DFT results

crystal  symmetry  system  theory  remark  result  experimental value
H interstitial close to the Si(001)/Si<sub>4</sub>O<sub>5</sub>N<sub>2</sub> interface  -  2.4 Å into the Si from interface 1, bonded to 2 Si at charge +1, bonded to 1 Si at charge -1, Fermi level at the VBM of Si, against H2 molecules  HSE06  one site in one model; not checked against measurements  formation energy (charge 0) 1.64 eV  -
gas-phase ion-pair formation e⁻ + Zn(OtBu) → Zn⁺ + OtBu⁻ + e⁻  -  -  PBE0-D3(BJ)//ωB97X-D3(BJ)  not checked against measurements  thermochemical threshold energy at 0 K 8.86 eV  -
the reaction Si(CH3)3(OC(CH3)(CHC(CH3)(O)))* → Si(CH3)2(OC(CH3)(CHC(CH3)(O)))* + CH3* on Ir(111)  -  -  harmonic transition-state theory on rev-vdW-DF2  this method missed its lab check on barriers  log10 of the forward rate constant in s⁻¹ (200 °C) -0.5; log10 of the forward rate constant in s⁻¹ (300 °C) 1.5; log10 of the forward rate constant in s⁻¹ (400 °C) 3.0; log10 of the backward rate constant in s⁻¹ (300 °C, per site at unit coverages) -5.7; log10 of the reaction probability per collision from the gas (300 °C) -0.6  -
Al<sub>0.83</sub>Sc<sub>0.17</sub>N in the flat-layer P6_3/mmc-type hexagonal structure (planarity imposed), 16.7% of cation sites occupied by In  -  stress-free, one quasi-random Al32Sc8In8N48 cell  r²SCAN+rVV10  -  mean Bader charge of Al 2.51 e; mean Bader charge of In 1.63 e; mean Bader charge of Sc 1.89 e; mean Bader charge of N -2.26 e  -
interstitial H near the interface of GeO2 on Ge(001)  -  1.7 Å into the amorphous GeO2 from interface 1, bonded to 1 O at charge +1, bonded to 1 H at charge -1  HISS  one site in one model; its rebonding leaves an atom further out short of a bond; the defect moves or rebonds away from this site; its depth differs with its charge; the same calculation in HSE06 missed its lab check  transition level above valence band of Ge (+1/-1) 0.67 eV  -
gas-phase dissociative electron attachment e⁻ + GeMeF3 → GeF3 + CH3⁻  -  -  B2GP-PLYP-D3(BJ)//ωB97X-D3(BJ)  not checked against measurements  thermochemical threshold energy at 0 K 3.71 eV  -
tetragonal Zr<sub>3</sub>Si  P4<sub>2</sub>/n  -  optB88-vdW//rev-vdW-DF2  -  formation energy -0.54 eV/atom  formation enthalpy = -52 kcal/mol, or -0.564 eV/atom (single crystal, 298.15 K)
HfCl4 adsorbed on amorphous InGaZnO4 with 6.9 OH per nm²  -  coverage 0.86 per nm², intact  ωB97M-V//r²SCAN+rVV10  not checked against measurements; one small patch, and a learned potential made the glass; the surface is metastable, as it has a lower form; a bond of the surface opens  adsorption energy (negative if bound) -3.12 eV  -
NaTl  P63/mmc  r2SCAN structure  r²SCAN with spin–orbit coupling  its Fermi surface is small, so slight doping could change this greatly  product ρλ of resistivity and mean free path (constant mean free path, along a) 179 ×10⁻¹⁶ Ω m²; product ρλ of resistivity and mean free path (constant mean free path, along c) 590 ×10⁻¹⁶ Ω m²; product ρλ of resistivity and mean free path (constant mean free path, from the conductivity's mean over directions) 233 ×10⁻¹⁶ Ω m²  -
one K atom on free-standing pristine monolayer h-BN  -  -  rev-vdW-DF2 on r²SCAN+rVV10 geometries  not checked against measurements  barrier to pass through the sheet from where it lands 10.82 eV  -
gas-phase reaction HF + Si(NH2)(OSiH3)3 → NH3 + SiF(OSiH3)3  -  second reactant: a molecular model of an amino group on oxide; surface modeled: silicon oxynitride  CCSD(T)//ωB97X-D3(BJ)  not checked against measurements  activation enthalpy at 298 K (from separated reactants, singlet path) 18.4 kJ/mol  -
beta-Ga<sub>2</sub>O<sub>3</sub>  C2/m  point defect W<sub>Ga</sub>, octahedral Ga site, charge +3, no free-carrier scattering, averaged over directions  HSE06 (partly with r²SCAN force constants) + T-matrix and Boltzmann transport  the same calculation in r2SCAN missed its lab check on dopants that give free carriers; the defect's scattering is probably a little low; the change in the bonds probably reaches beyond the atoms calculated  lattice thermal conductivity at 300 K (1e17 defects/cm³) 16.2 W/(m K); lattice thermal conductivity at 300 K (1e18 defects/cm³) 16.0 W/(m K); lattice thermal conductivity at 300 K (1e19 defects/cm³) 14.6 W/(m K); lattice thermal conductivity at 300 K (1e20 defects/cm³) 9.56 W/(m K); lattice thermal conductivity at 300 K (1e21 defects/cm³) 4.16 W/(m K)  -
interstitial C near the interface of SiO<sub>2</sub> with the polar 4H-SiC faces, (0001) and (000-1)  -  1.0 Å into the amorphous SiO2 from interface 1, the Si face, (0001), of 4H-SiC against SiO2, bonded to 1 H + 1 O + 1 Si at charge +2, bonded to 1 O + 3 Si at charge -2  HSE06  one site in one model  net spin moment (charge state -2) 0.00 μB; length of the C atom's shortest bond, to O (charge state -2) 1.506 Å; intrinsic atomic orbital (IAO) charge of the C atom (charge state -2) -0.74 e  -
cubic Y<sub>2</sub>O<sub>3</sub>  Ia-3  point defect H<sub>i</sub>, charge +1, C1 symmetry, local vibrational mode: the 3rd highest of 3, a bend or wag of H across its bond to O  PBEsol at r²SCAN's lattice  -  harmonic wavenumber 860 cm-1  -
gaseous triisobutylaluminium (Al(iBu)3)  -  C atom (bonded to H and 3 C; one of 3 alike), isolated molecule  RPBE ΔSCF on r²SCAN+rVV10 geometries  its lab check passed, but lacked some of these elements  core-level C 1s binding energy (from the vacuum level, calibrated to one measured line) 290.31 eV; core-level C 1s binding-energy shift (relative to C bonded to 4 H in gaseous CH4) -0.53 eV  -
Pt in place of one Si atom in the top plane of the Si-terminated NiSi2(111) surface  -  -  r²SCAN+rVV10 on rescaled rev-vdW-DF2 geometries  the same calculation in rev-vdW-DF2 missed its lab check on pure metals  substitution energy (Pt taken from solid Pt, Si returned to solid Si) 0.77 eV; segregation energy (from the like site 4.6 Å deep, negative if this site is favored) 1.32 eV  -